Compound  Symmetry  Method  Result
PdPt12Rh3  #123  DFT (r2SCAN)  magnetization 0.38 T; spin polarisation P(E_F) -8 %
HfNSnZr  #187  DFT (r2SCAN)  compression modulus 153 GPa
AgGaGeS4  P1  r2SCAN + spin-orbit coupling  magnitude of the valence-band spin splitting 5 meV; conduction-band spin splitting 0.00 meV
AgCu2La6  #71  DFT (r2SCAN)  atomic volume 30 Å³ per atom
B4NbNi2  #71  DFT (r2SCAN)  unscreened Drude plasma frequency ħω_p 4.16 eV; lowest principal unscreened plasma frequency 2.77 eV; first (lowest) plasmon energy 23.22 eV; solar-weighted absorptance of an optically thick sample 47 %; luminous transmittance of a 10 nm thick film 24 %; hyperbolic window width 0.00 eV
BaGd2NiO5  #71  r2SCAN+U shifted to the HSE06 gap  photon energy at which the direct absorption coefficient reaches 1 μm⁻¹ 4.46 eV; theoretical absorption onset relative to the band gap 0.87 eV; photon energy at which the direct absorption coefficient reaches 10 μm⁻¹ 4.99 eV; α at 589 nm (direct transitions only) 0.00 per μm; ideal solar conversion efficiency of a 0.5 micron thick PV cell without phonon-assisted absorption 0.0 %
Al2AuGaYb  #107  DFT (r2SCAN)  color coordinate L* 78; CIELAB red-green coordinate a* -2; CIE 1976 b* coordinate -5; C* 5
MoSSb2  #12  DFT (r2SCAN)  average QTAIM atomic volume of Mo 14.3 Å3; average QTAIM atomic volume of Sb 30.0 Å3; average QTAIM atomic volume of S 23.3 Å3
La2NbO6Rb  #12  r2SCAN shifted to the HSE06 gap  photon energy at which the direct absorption coefficient reaches 1 μm⁻¹ 5.55 eV; theoretical absorption onset relative to the band gap 0.28 eV; photon energy at which the direct absorption coefficient reaches 10 μm⁻¹ 5.71 eV; α at 589 nm (direct transitions only) 0.00 per μm; ideal solar conversion efficiency of a 0.5 micron thick PV cell without phonon-assisted absorption 0.0 %
La4IrPtSe2  P2/m  r2SCAN+rVV10  Im ε_inter at ħω = 3 eV 9.8; Im ε_inter at ħω = 5 eV 8.4
C9H14Br4  #2  r2SCAN+rVV10  formation energy from the elements -0.1 eV/atom
hcp erbium metal  -  DFT (r2SCAN)  resistivity–mean free path product along the worst axis 19.3 ×10⁻¹⁶ Ω m²; spin polarisation of the current 2 %
Ba2CuPt2  #71  DFT (r2SCAN)  D(E_F) with spin-orbit interaction 0.36 per eV per atom
MgPd5Zr4  #123  DFT (r2SCAN)  unscreened Drude plasma frequency ħω_p 5.23 eV; lowest principal unscreened plasma frequency 4.37 eV; first (lowest) plasmon energy 11.46 eV; −ε′/ε″ (633 nm) 0.96; solar-weighted absorptance of an optically thick sample 34 %; luminous transmittance of a 10 nm thick film 48 %
C13H10N4O4  P-1  r2SCAN+rVV10  shortest H–N bond length 1.03 Å; shortest C–H bond length 1.08 Å; shortest O–N bond length 1.23 Å; shortest C–N bond length 1.29 Å
AgCa5Zn4  #123  DFT (r2SCAN)  electronic density of states at the Fermi level N(E_F) 0.64 per eV per atom
As3Sc4  #220  DFT (r2SCAN)  mean Bader effective charge Q_B of Sc 1.47 e; mean Bader effective charge Q_B of As -1.96 e
Na2CdZrS4  P2/m  DFT (r2SCAN)  average QTAIM atomic volume of Na 9.2 Å3; average QTAIM atomic volume of Cd 16.5 Å3; average QTAIM atomic volume of Zr 12.6 Å3; average QTAIM atomic volume of S 30.2 Å3
Bi2CoO6Ti  #146  r2SCAN+U shifted to the HSE06 gap  photon energy at which the direct absorption coefficient reaches 1 μm⁻¹ 3.67 eV; theoretical absorption onset relative to the band gap 0.20 eV; photon energy at which the direct absorption coefficient reaches 10 μm⁻¹ 3.76 eV; α at 589 nm (direct transitions only) 0.00 per μm; ideal solar conversion efficiency of a 0.5 micron thick PV cell without phonon-assisted absorption 0.6 %
K3CoF6 (tripotassium hexafluorocobaltate)  #12  r2SCAN+U  average QTAIM atomic volume of K 19.6 Å3; average QTAIM atomic volume of Co 7.2 Å3; average QTAIM atomic volume of F 16.1 Å3
CaHfPt2Sc  #119  DFT (r2SCAN)  Ca-3d N(E_F) per eV per Ca atom 0.42; Sc-3d N(E_F) per eV per Sc atom 0.83; Hf-5d N(E_F) per eV per Hf atom 1.25; Pt-5d N(E_F) per eV per Pt atom 0.12
AuBaGa2Sn  #44  DFT (r2SCAN)  resistivity–mean free path product along the worst axis 31.1 ×10⁻¹⁶ Ω m²
CuLaSi2Zn  #119  DFT (r2SCAN)  La-5d N(E_F) per eV per La atom 0.33; La-4f N(E_F) per eV per La atom 0.11; Cu-3d N(E_F) per eV per Cu atom 0.070; Zn-3d N(E_F) per eV per Zn atom 0.011; Si-3p N(E_F) per eV per Si atom 0.19
Fe2Ge3Mn3O12 garnet  -  r2SCAN+U  ratio of bulk to shear moduli (K/G) 2.49; longitudinal wave velocity 6.58 km s⁻¹; v_t 3.36 km s⁻¹; mean sound speed 3.77 km s⁻¹; θ_D 503 K; minimum lattice thermal conductivity 1.5 W/(m K)